0.25 ML O(hcp)/Ru(0001)-(2×2), surface Ru atom (bonded to H and 9 Ru; 1.2 Å below the adsorbate-free surface's top heavy atom; one of 2 alike) beside intact adsorbed HfCp(NMe2)3, 0.99 nm⁻² coverage / r2SCAN ΔSCF on r2SCAN+rVV10 geometries (remark: its lab check passed, but had no case like this) / Ru 3d5/2 core-level binding energy relative to E<sub>F</sub> (calibrated against one experimental peak): 279.57 eV / E<sub>B</sub>(Ru 3d5/2) − E<sub>B</sub>(substrate Ru 3d5/2): -0.43 eV / Ru 3d5/2 CLS in the initial-state approximation, relative to the substrate peak: -0.42 eV / ΔBE_final(Ru 3d5/2) vs. substrate peak: -0.01 eV
(100) 180° DW in polar Pca21-phase ZrO<sub>2</sub>, with the tetragonal pattern reversed and the polar layers in register, strained across the polar axis by 0% along a and +3% along b / r2SCAN (remark: not checked against measurements) / domain wall energy: 308 mJ/m² / coherent wall-motion barrier per step with O passing through the cation plane: 18.0 mJ/m² / change in polarization across the wall, with oxygen crossing the cation plane: 139.3 μC cm⁻²
monoclinic HfO<sub>2</sub> (space group P2<sub>1</sub>/c), complex of an oxygen interstitial and an oxygen interstitial, most stable geometry for each charge state / DD-r2SCAN (remark: not checked against measurements) / lowest principal value of the elastic dipole tensor for q = +2, E<sub>F</sub> = E<sub>VBM</sub> (positive = expansive): 4.2 eV / middle eigenvalue of the elastic dipole tensor, charge state +2, E<sub>F</sub> at the valence band maximum (positive for lattice expansion): 13.2 eV / maximum principal elastic dipole, charge +2, E<sub>F</sub> − E<sub>VBM</sub> = 0 (positive for expansion): 16.7 eV
surface step RhH* + H* → Rh* + H<sub>2</sub>* on the Rh(111) surface / rev-vdW-DF2 (remark: this method puts whole depositions too far uphill) / reaction energy with each species adsorbed separately: 0.61 eV
gaseous cyclo[C(CHCH3)CHCHCHCH], 10 Pa in 100 Pa N<sub>2</sub> / unimolecular rate theory on ωB97M(2)//PBE0-D3(BJ) (remark: the same calculation in ωB97M-V missed its lab check on main-group rates; faster routes may be missing) / decadic logarithm of the maximum total rate coefficient for single-step unimolecular decomposition in s⁻¹ at 100 °C: -30.5 / decadic logarithm of the maximum total rate coefficient for single-step unimolecular decomposition in s⁻¹ at 200 °C: -20.5 / decadic logarithm of the maximum total rate coefficient for single-step unimolecular decomposition in s⁻¹ at 300 °C: -14.0 / decadic logarithm of the maximum total rate coefficient for single-step unimolecular decomposition in s⁻¹ at 400 °C: -9.4 / temperature at which the maximum estimate of the total one-step unimolecular dissociation rate reaches 0.01 s⁻¹: 660 °C
SiH<sub>3</sub>F(ads) on Mo(110) / detailed balance with unit sticking on optB88-vdW//rev-vdW-DF2 (remark: the same calculation in rev-vdW-DF2 missed its lab check on binding energies) / log10(k<sub>des</sub>/s⁻¹) at 200 °C: -8.0 / log10(k<sub>des</sub>/s⁻¹) at 300 °C: -3.7 / log10(k<sub>des</sub>/s⁻¹) at 400 °C: -0.7
c-Si, magnesium substitutional, -2 charge state, 1 × 10²⁰ defects per cm³, excluding phonon scattering by free carriers / HSE06 (partly with r2SCAN force constants) + T-matrix and Boltzmann transport (remark: the same calculation in r2SCAN missed its lab check on dopants that give free carriers) / lattice thermal conductivity (T = 300 K, boundary mean free path Λ<sub>b</sub> = 20 nm): 13.2 W/m·K / lattice thermal conductivity (T = 300 K, boundary mean free path Λ<sub>b</sub> = 100 nm): 25.9 W/m·K / lattice thermal conductivity (T = 300 K, boundary mean free path Λ<sub>b</sub> = 1000 nm): 44.8 W/m·K
single nickel adatom on suspended monolayer PtS<sub>2</sub> (1T polytype) without defects / r2SCAN+rVV10 (remark: this method missed its lab check) / binding energy at the most stable site, relative to the free atom (positive = bound): 2.92 eV / formation energy at the most stable site, referenced to bulk Ni: 1.93 eV
amorphous In-Ga-Zn oxide (In:Ga:Zn = 2:1:1), In atom (bonded to 6 O; 3.03 Å from the defect) at interstitial H (charge -1; as a hydroxyl; nearest metals Zn at 2.4 Å, Ga at 2.9 Å, In at 2.9 Å, In at 2.9 Å and In at 3.0 Å) / r2SCAN (remark: such values missed their lab check, which had only other elements; a learned potential made the glass; it may ionize in a larger cell; metals trap two of the electrons, and in HSE06 such forms are almost never as stable as charge +1) / ¹¹⁵In quadrupole coupling C_Q (eQV_zz/h): 199 MHz / EFG tensor asymmetry: 0.02
diffusion of the Si vacancy in bulk CoSi2 / rev-vdW-DF2 (remark: the same calculation in r2SCAN missed its lab check) / energy barrier for migration: 1.61 eV
MoO<sub>2</sub>(NH<sub>2</sub>)Cl* decomposition to MoO<sub>2</sub>(NH<sub>2</sub>)* + Cl* over Mo/N-terminated β-Mo<sub>2</sub>N(001) / harmonic transition-state theory on rev-vdW-DF2 (remark: this method missed its lab check on barriers; the program warned about an electronic state) / log10 k<sub>fwd</sub> (s⁻¹) at 200 °C: 8.4 / log10 k<sub>fwd</sub> (s⁻¹) at 300 °C: 9.2 / log10 k<sub>fwd</sub> (s⁻¹) at 400 °C: 9.8 / log₁₀(k_−1/s⁻¹), reverse step, per site with θ = 1 for each reacting adsorbate, T = 300 °C: 12.3
single-layer MoS<sub>2</sub> stacked on polar single-layer CuBiP<sub>2</sub>S<sub>6</sub>, 2×2/1×1 stack, matching strain applied to the polar layer, its Cu-free side facing MoS<sub>2</sub> and its polarization P pointing away / r2SCAN+rVV10 (remark: not checked against measurements) / valence band maximum relative to the vacuum above (at Γ in the supercell's folded zone): -6.065 eV / fraction of the VBM state localized on layer 1 from the bottom: 7 % / fraction of the VBM state localized on layer 2 from the bottom: 93 % / conduction band minimum relative to the vacuum above (at K in the supercell's folded zone): -4.383 eV / layer 1 character of the conduction-band minimum (bottom layer = 1): 0.00 % / layer 2 character of the conduction-band minimum (bottom layer = 1): 100 %
gaseous Al(NCO)2, name: bis(isocyanato)aluminium / binary-encounter-Bethe (BEB) theory on Hartree-Fock orbitals with an ωB97M-V threshold (remark: not checked against measurements) / electron-impact total ionization cross section (TICS) at 70 eV: 10.3 Å² / electron-impact total ionization cross section (TICS) at 100 eV: 10.4 Å² / electron-impact total ionization cross section (TICS) at 200 eV: 8.71 Å² / electron-impact total ionization cross section (TICS) at 500 eV: 5.34 Å² / electron-impact total ionization cross section (TICS) at 1000 eV: 3.30 Å²
near-interfacial V_O center in the SiO<sub>2</sub> (amorphous)/β-Ga<sub>2</sub>O<sub>3</sub>(-201) stack, within a-SiO<sub>2</sub>, 1.4 Å beyond interface 1, first shell of 2 Si / r2SCAN (remark: one site in one model; shallow levels aren't counted) / stable charge with the Fermi level at the VBM of β-Ga2O3: 2 e / stable charge with the Fermi level at the CBM of β-Ga2O3: 0.00 e
surface step NH<sub>3</sub>* + O* → NH<sub>2</sub>* + OH* on the (111) face of copper / rev-vdW-DF2 / length of the breaking N-H bond in the transition state: 2.49 Å / TS H···O distance (bond formation): 0.98 Å / magnitude of the imaginary vibrational wavenumber at the saddle point, slab kept rigid: 133 cm-1 / q<sub>ads</sub>(TS), net Bader charge: -0.96 e / zero-point energy contribution to the forward activation barrier: -0.10 eV
non-crystalline In–Ga–Zn oxide with [In]:[Ga]:[Zn] = 5:1:3, O atom (bonded to 3 In and 1 Zn; 3.47 Å from the defect) at interstitial H (charge -1; as H on metal; nearest metals In at 2.0 Å, In at 2.1 Å, In at 2.3 Å, Zn at 2.8 Å and Ga at 3.4 Å) / LAK on r2SCAN geometries (remark: such values missed their lab check; a learned potential made the glass; usually not the lowest form at this charge) / nuclear quadrupole coupling constant C_Q of ¹⁷O: 2.00 MHz
dissociative attachment of a free electron to ClO<sub>2</sub>F (gas phase, products ClOF⁻ and O) / ωB97M-V//ωB97X-D3(BJ) (remark: not checked against measurements) / 0 K thermochemical threshold energy: 0.04 eV
reaction Co(PF3)* → Co* + PF3* on Co/Si-terminated CoSi(100) precovered with 15.4 Si per nm², cell cross-section 1.17 nm^2 / RPBE//rev-vdW-DF2 (remark: the surface itself rearranges; the layer rearranges into a higher form than its reference, and a lower one may exist; the barrier may be too high, as the path starts above the reactants' lowest state) / forward barrier E<sub>a</sub>,fwd, referenced to the adsorbed reactant: 1.36 eV / reverse reaction barrier with respect to separately adsorbed products: 0.44 eV
the reactant complex of the gas-phase protolysis HfF4 + CH3OH → Hf(CH3O)F3 + HF, singlet / PBE0-D3(BJ)//ωB97X-D3(BJ) (remark: not checked against measurements) / enthalpy minus the summed enthalpies of the isolated reactants, all at 298 K: -80.3 kJ mol⁻¹
non-crystalline In–Ga–Zn oxide with [In]:[Ga]:[Zn] = 10:1:1, In atom (bonded to 6 O; 2.68 Å from the defect) at interstitial H (charge +1; as a hydroxyl; nearest metals Zn at 2.4 Å, In at 2.6 Å, Ga at 2.6 Å, In at 2.7 Å and In at 2.8 Å) / r2SCAN (remark: not checked against measurements; a learned potential made the glass; without the cell's charged background, about 0.2 eV higher per unit of positive charge; with the core hole its sign may differ) / initial-state In 1s core-level binding energy shift relative to the In average in the defect-free film: 0.13 eV / initial-state In 1s core-level binding energy shift relative to the same atom in the defect-free structure: 0.19 eV
zinc-blende InAs (space group F-43m), strontium incorporated on the indium sublattice / DD-RSH-CAM (remark: not converged with the cell's size; spin-orbit coupling matters here, and is left out; a charge may not be stable; this method missed its lab check) / (+1/0) charge transition level above the VBM: 0.05 eV / (+1/0) charge transition level below the CBM: 0.49 eV
dissociative attachment of a free electron to GeCl<sub>3</sub>(NH<sub>2</sub>) (gas phase, products GeCl<sub>2</sub>(NH<sub>2</sub>)⁻ and Cl) / ωB97M-V//ωB97X-D3(BJ) (remark: not checked against measurements) / 0 K thermochemical threshold energy: 0.71 eV
monocation [Ce(C<sub>2</sub>H<sub>4</sub>NO<sub>2</sub>)<sub>2</sub>(H<sub>2</sub>O)<sub>5</sub>]⁺ in water solution, tricapped trigonal prismatic, doublet, ligand bound by 2 amine N and 2 carboxyl O; ligand, in any protonation state: glycinate / ωB97M-V/SMD//B3LYP-D4 with no outer waters / highest occupied molecular orbital (HOMO) energy: -8.590 eV / ε<sub>LUMO</sub> (orbital may be diffuse): 0.377 eV / continuum-model energy of solvation: -503.7 kJ mol⁻¹ / dipole moment in the center-of-mass frame: 13.68 D
hexagonal SnAuLi (space group P6<sub>3</sub>/mmc), crystal structure from r2SCAN / PBEsol / G/A (ballistic) across (0001): 0.648 ×10¹⁵ S/m² / G/A (ballistic) across (10-10): 0.484 ×10¹⁵ S/m² / G/A (ballistic) across (11-20): 0.484 ×10¹⁵ S/m² / G/A (ballistic) across (10-11): 0.579 ×10¹⁵ S/m²